When CCCHCHCC on the (111) surface of molybdenum is calculated with RPBE//rev-vdW-DF2 (remark: the same calculation in rev-vdW-DF2 missed its lab check), the formation energy (against CH4(g) and H2(g)) is 6.86 eV.

When SiH2OC(CF3)(CHC(CF3)(O))* on Ru(0001) is calculated with r2SCAN+rVV10//rev-vdW-DF2 (remark: the same calculation in rev-vdW-DF2 missed its lab check), the formation energy (against H2O(g), CH4(g), SiH4(g), HF(g) and H2(g)) is 5.62 eV.

When interstitial O in non-crystalline InGaZnO4 (at a site where it rests at charge 0 as a peroxide ion, with O bonded to Zn at 2.05 Å, Ga at 2.07 Å, and O bonded to Ga at 1.95 Å, Zn at 2.10 Å, In at 2.28 Å, Fermi level at the conduction band minimum, against ½O2) is calculated with HSE06 (relaxed in HSE06) (remark: a learned potential made the glass; not checked against measurements, and a related check on crystals missed; one site in one model), the formation energy (charge 0) is 1.12 eV, the formation energy (charge -1) is -0.02 eV and the formation energy (charge -2) is -1.25 eV.